DFT results

magnesium indium iodide (MgIn2I4) (P4_2/mbc, #135), (101) surface plane; r²SCAN; surface energy 0.08 J m⁻²
WIrGa (F-43m), (111) surface; r²SCAN; surface energy 2.31 J m⁻²
gallium aluminum oxide (Ga2AlO4) (C2/m, #12), (20-1) surface plane; r²SCAN; surface energy 0.93 J m⁻²
cesium thallium bromide (CsTl3Br4) (Pm-3m, #221), (211) surface plane; r2SCAN+rVV10 (remark: perhaps lowered by a distortion); surface energy 0.20 J m⁻²
Mo-Re-Ru-Al compound Mo7Re4RuAl2 (P4/mmm, #123), (107) surface plane; r²SCAN; surface energy 2.89 J m⁻²
cesium bismuth antimonide (Cs4BiSb3) (P2_1, #4), (010) surface plane; r²SCAN; surface energy 0.14 J m⁻²
aluminum iridium oxide (AlIrO3) (P6_3/mmc, #194), (10-10) surface plane; r²SCAN; surface energy 2.26 J m⁻²
As2S3 (arsenic(III) sulfide) (C2, #5), (510) surface plane; r2SCAN+rVV10; surface energy 0.29 J m⁻²
Mg3N2 (R-3c), (0001) surface; r²SCAN; surface energy 1.73 J m⁻²
P2O5 (Pnma), (012) surface; r²SCAN; surface energy 0.54 J m⁻²
TiTaN2 (P63/mmc), (10-11) surface; PBEsol; surface energy 2.31 J m⁻²
GdIr3O6 (C2/m), (131) surface; r²SCAN; surface energy 1.40 J m⁻²
thallium aluminum oxide (TlAlO3) (Pnma, #62), (120) surface plane; r²SCAN; surface energy 1.24 J m⁻²
bismuth copper telluride (BiCuTe2) (P3m1, #156), (01-13) surface plane; r²SCAN; surface energy 0.22 J m⁻²
Te3Se3(3-2-12) slab (R-3, #148); r2SCAN+rVV10; surface energy 0.26 J m⁻²
sodium zinc tin antimonide (NaZnSnSb) (P2_1, #4), (10-1) surface plane; r²SCAN; surface energy 0.41 J m⁻²